Calculated properties

Compound & System & Method & Workfunction [eV] & measured \\
\hline
orthorhombic dinickel silicide & (101) surface, NM calculation & r2SCAN & 4.95 & Ni2Si (Pnma): work function = 4.9 eV \\